Crystal & Symmetry & measured & Method & Bulk modulus [GPa] \\
\hline
Ca$_{3}$Sc$_{2}$Si$_{3}$O$_{12}$ garnet & - & - & r²SCAN & 144 \\
ScNi$_{4}$In & F$\bar{4}$3m & - & r²SCAN & 164 \\
RhB8 & P-3m1 & - & r²SCAN & 225 \\
YSc$_{2}$Ge$_{6}$SbTe$_{12}$ & P$\bar{1}$ & - & r²SCAN & 29 \\
LuMn$_{2}$SiN & Cmcm & - & r²SCAN & 136 \\
HgZn$_{17}$PdTe$_{18}$ & Pmn2$_{1}$ & - & r²SCAN & 49 \\
RbMg$_{6}$(BF$_{4}$)F$_{12}$ & P$\bar{1}$ & - & r²SCAN & 56 \\
YMgAl & P$\bar{6}$2m & - & r²SCAN & 60 \\
Ni7CuGe2Si2 & P-62m & - & r²SCAN & 173 \\
LuMg$_{2}$ & Cmcm & - & r²SCAN & 44 \\
La$_{3}$Bi$_{5}$O$_{12}$ & I2$_{1}$3 & - & r²SCAN+U & 93 \\
Gd$_{3}$ErTi$_{4}$O$_{14}$ & R$\bar{3}$m & - & r²SCAN & 204 \\
GdAg$_{7}$V$_{8}$O$_{8}$F$_{32}$ & P1 & - & r²SCAN & 33 \\
Li$_{6}$BaHf$_{2}$Ti$_{6}$O$_{20}$ & R$\bar{3}$ & - & r²SCAN+U & 95 \\
Zr4Sb3 & I-43d & - & r²SCAN+rVV10 & 115 \\
GeSe & Pnma & - & r²SCAN+rVV10 & 31 \\
Nb5Si3B & P63/mcm & - & r²SCAN & 213 \\
LaMn2AuTe2O12 & P-1 & - & r²SCAN+U & 120 \\
NaV2O5 & Pmmn & - & r²SCAN & 60 \\
Y$_{5}$Sb$_{4}$ & Cmce & - & r²SCAN & 65 \\
Cu3Au-type NiPt$_{3}$ & - & - & r²SCAN & 254 \\
HgAl2S4 & Fd-3m & - & r²SCAN & 88 \\
Ba7Ru8Ga24 & P4/mmm & - & r²SCAN & 79 \\
gamma TiAl & - & TiAl (γ, P4/mmm): bulk modulus = 110 GPa (298 K) & r²SCAN & 115 \\
V$_{5}$Mn$_{4}$Fe & R$\bar{3}$m & - & r²SCAN & 93 \\
Ba$_{13}$Au$_{14}$As$_{14}$ & P$\bar{3}$ & - & r²SCAN & 56 \\
In$_{3}$Al$_{3}$SiS$_{8}$ & P4$_{2}$22 & - & r²SCAN+rVV10 & 33 \\
wurtzite-derived CdSnN$_{2}$ & - & - & r²SCAN & 132 \\
KSc$_{5}$Ir$_{4}$Au$_{2}$ & P4/mmm & - & PBEsol & 110 \\
ScTiTaOs4Al & P4/mmm & - & PBEsol & 255 \\
Ni2SnAs & Pbcm & - & r²SCAN+rVV10 & 143 \\
MgB$_{12}$C$_{2}$ & Imma & - & r²SCAN+rVV10 & 237 \\